Simulation summary

Within r2SCAN+rVV10, BCl3 adsorbed on H-terminated 4H-SiC(0001), with one H on each top Si atom (undissociated, 1.02 molecules/nm²) (remark: not checked against measurements) is found to have an adsorption energy, defined as E(adsorbate/surface) − E(surface) − E(free adsorbate) of -0.27 eV. MeOH adsorbed on fluorinated monoclinic HfO2(001), with 7.6 bridging F per nm² (undissociated, 0.95 molecules/nm²) was studied in rev-vdW-DF2//r2SCAN+rVV10 (remark: not checked against measurements; one of several forms of this termination; the surface is metastable, as it has a lower form), where its adsorption energy, defined as E(adsorbate/surface) − E(surface) − E(free adsorbate) equals -1.35 eV. Within RPBE//rev-vdW-DF2, CH3F adsorbed on Ru/Si-terminated CsCl-type RuSi(110) (remark: the same calculation in rev-vdW-DF2 missed its lab check) is found to have an energy of adsorption (negative = exothermic) of 0.13 eV and a ΔE_form with CH4, HF and H2 gases as the energy reference of 1.34 eV. 3-hexyne adsorbed on amorphous SiO2 with 4.1 Si-CH3 per nm² (undissociated, 0.69 molecules/nm²) was studied in rev-vdW-DF2//r2SCAN+rVV10 (remark: not checked against measurements; one small patch, and a learned potential made the glass; at best metastable, as a reacted form is lower in r2SCAN+rVV10), where its adsorption energy, defined as E(adsorbate/surface) − E(surface) − E(free adsorbate) equals -0.62 eV. EtNH2 adsorbed on bare NiAl(110) (undissociated, 1.08 molecules/nm²) was studied in vdW-DF2 (remark: the same calculation in r2SCAN+rVV10 missed its lab check), where its adsorption energy, defined as E(adsorbate/surface) − E(surface) − E(free adsorbate) equals -0.84 eV. Within rev-vdW-DF2//r2SCAN+rVV10, H2O adsorbed on the clean adatom–rest-atom reconstructed Ge(111)-(2×2) surface (undissociated, 0.60 molecules/nm²) (remark: the same calculation in r2SCAN+rVV10 missed its lab check) is found to have an adsorption energy, defined as E(adsorbate/surface) − E(surface) − E(free adsorbate) of -0.24 eV. Cl atom adsorbed on Mo(110) at a B precoverage of 23.2 nm⁻² (1.12 nm² surface supercell) was studied in r2SCAN+rVV10//rev-vdW-DF2 (remark: the same calculation in rev-vdW-DF2 missed its lab check on clean surfaces), where its energy of adsorption (negative = exothermic) equals -3.32 eV and its ΔE_ads relative to the clean surface (positive = weaker adsorption) equals 1.25 eV. Within rev-vdW-DF2, Co(CO)3(NO) on θ = 0.25 ML O (hcp hollows, 2×2) on Ru(0001) (undissociated, 0.99 molecules/nm²) (remark: not checked against measurements) is found to have an adsorption energy, defined as E(adsorbate/surface) − E(surface) − E(free adsorbate) of -3.10 eV. Within RPBE-D3//r2SCAN+rVV10, InMe3 adsorbed on fluorinated anatase TiO2(101), with 5.2 terminal F and 5.2 bridging F per nm² (undissociated, 0.86 molecules/nm²) (remark: not checked against measurements; its spin isn't that in which it was relaxed; the gap nearly closes, so it's sensitive to the cell and method; at best metastable, as a reacted form is lower in r2SCAN+rVV10) is found to have an adsorption energy, defined as E(adsorbate/surface) − E(surface) − E(free adsorbate) of -0.57 eV. Within ωB97M-V//r2SCAN+rVV10, (benzene)(1,3-cyclohexadiene)ruthenium adsorbed on Si(100)-(2×1), with one OH and one H on each dimer, and every OH on the same side of the row (undissociated, 0.85 molecules/nm²) (remark: not checked against measurements) is found to have an adsorption energy, defined as E(adsorbate/surface) − E(surface) − E(free adsorbate) of -0.93 eV. adsorbed N2H4 on a fluorinated α-Al2O3 (0001) surface carrying 15.3 bridging F atoms per nm² (undissociated, 0.73 molecules/nm²) was studied in RPBE-D3//r2SCAN+rVV10 (remark: not checked against measurements), where its adsorption energy, defined as E(adsorbate/surface) − E(surface) − E(free adsorbate) equals -0.21 eV. InCp adsorbed on hydroxylated bixbyite In2O3(111), with 3.4 bridging OH per nm² (undissociated, 0.56 molecules/nm²) was studied in r2SCAN+rVV10 (remark: not checked against measurements), where its adsorption energy, defined as E(adsorbate/surface) − E(surface) − E(free adsorbate) equals -1.01 eV. Within rev-vdW-DF2//r2SCAN+rVV10, atomic Cl adsorbed on a free monolayer of WS2 (surface concentration 0.72E14 cm-2) (remark: not checked against measurements) is found to have an adsorption energy, defined as E(adsorbate/surface) − E(surface) − E(free adsorbate) of -0.94 eV and a binding energy relative to ½ Cl2 (negative = more stable than ½ Cl2) of 0.47 eV. TiCl4/wz-ZnO(10-10), hydroxylated (terminal OH: 3.0 nm⁻², bridging OH: 3.0 nm⁻², H2O: 3.0 nm⁻²) (undissociated, 0.75 molecules/nm²) was studied in r2SCAN+rVV10 (remark: not checked against measurements; partly dissociated, with a bond stretched by over 18%; a bond of the surface opens), where its adsorption energy, defined as E(adsorbate/surface) − E(surface) − E(free adsorbate) equals -2.02 eV. Within optB88-vdW//rev-vdW-DF2, CH4 adsorbed on Si-terminated HfSi(210) (axes b < c < a) (remark: the same calculation in rev-vdW-DF2 missed its lab check) is found to have an energy of adsorption (negative = exothermic) of -0.32 eV. trimethyl(pyrrolidino)silane adsorbed on bare Co(0001) (undissociated, 0.68 molecules/nm²) was studied in rev-vdW-DF2 (remark: the same calculation in r2SCAN+rVV10 missed its lab check; at best metastable, as a reacted form is lower in r2SCAN+rVV10), where its adsorption energy, defined as E(adsorbate/surface) − E(surface) − E(free adsorbate) equals -0.96 eV.